Simulation summary

Cd4P7Te (P1), close pair by DFT-PBEsol => interaction energy of the pair (negative for attraction) -1.276 eV
barium niobium oxide BaNb4O6 (#65), Cl-for-O substitution (Cl_O) (4-fold site), sublattice concentration 1/18 by DFT-HSE06 => density of states within about 0.4 eV of the Fermi level 0.188 states/eV per atom
AgAuS2 (C2/m), (010) surface, 5.4 Å film by DFT (LDA) => work function 5.54 eV
ordered Sn0.5Si0.5O2 (#65), Ge-for-Si substitution (Ge_Si), sublattice concentration 1/4 by DFT-PBEsol => calculated widest gap near the Fermi level 1.752 eV, calculated gap between filled and empty levels 1.752 eV
C54 titanium digermanide by DFT-PBEsol => formation energy -0.53 eV per atom
NbAlCN (#156), Hf-for-Nb substitution (Hf_Nb) (next to 1 C and 4 N), sublattice concentration 1/12 by rev-vdW-DF2 (remark: doubtful: it includes the strain energy of another functional's geometry) => substitution energy -0.93 eV
zirconium niobium carbide Zr5NbC6 (#12), (010) slab, 9.8-Å-thick slab by optPBE-vdW => density of states within about 0.2 eV of the Fermi level 0.354 states/eV per atom
Ta-Pd compound Ta5Pd (#65), (100) slab, 4.6-Å-thick slab by SevenNet-l3i5 (machine-learned potential) => surface energy 1.48 J/m²
Ni2B (I4/mcm), Rh substituting for Ni, 1 in 16 by PET-OMat-S (machine-learned potential) => substitution energy 0.29 eV
scandium tin telluride ScSnTe (#129), In-for-Sc substitution (In_Sc), sublattice concentration 1/8 by DFT-HSE06 => substitution energy 3.25 eV
francium silver tin chloride FrAgSnCl6 (#149) by DFT-HSE06 => formation energy -1.21 eV per atom
Ta-Nb-Ru compound Ta2Nb2Ru (#139), Sc-for-Ta substitution (Sc_Ta), sublattice concentration 1/10 by DFT-HSE06 => substitution energy 0.28 eV
Ag-Cu compound Ag2Cu (#69), (001) slab, 16.4-Å-thick slab by DFT-r2SCAN => work function 4.20 eV
MgCu2O3 (Pmmn), Bi substituting for Cu, 6.25% Bi by DFT-r2SCAN => density of states within about 0.4 eV of the Fermi level 0.393 states/eV per atom
YGeBi (Cmcm), (001) surface, 10.4 Å film by DFT-r2SCAN => mean distance to the nearest neighbour 2.902 Å, distance between the film's outermost nuclei 9.213 Å, shortest distance between two atoms 2.459 Å
cadmium indium selenide CdIn15Se16 (#156) by HSE06+D3(BJ) => calculated widest gap near the Fermi level 0.753 eV, calculated gap between filled and empty levels 0.000 eV